With MS1, we obtain for VAu3 (No. 194) (remark: not the ground state) an average DOS within approximately ±0.2 eV of the Fermi level of 0.557 states/eV per atom, a DOS spin polarization near EF of 24.80 % and a largest single-site spin moment (m_max) of 2.190 μB.